DFT results

1. hafnium zirconate (Pc, no. 7), pair made of W on the Hf site and C on the O site, polar orthorhombic phase, Hf and Zr in alternate (001) planes, charge -1, spin 1/2, on the O site with 1 Hf and 2 Zr at a mean 2.11 Å, about C1 symmetry, nucleus: Zr with 6 O at 2.10 to 2.28 Å and 1 C at 2.15 Å, 3.53 Å from the atom with the most spin: DD-PBE0 on HSE06 geometries (remark: not checked against measurements) CQ(⁹¹Zr) -24.4 MHz
2. monoclinic zirconium(IV) oxide, pair made of C on the O site and Al on the Zr site, charge +2, spin 1/2, on the O site with 3 Zr at a mean 2.09 Å, about C1 symmetry, nucleus: Zr with 7 O at 2.03 to 2.36 Å, 3.41 Å from the atom with the most spin: DD-PBE0 on HSE06 geometries CQ(⁹¹Zr) -37.3 MHz, Voronoi atomic spin population ρ 0.011 electrons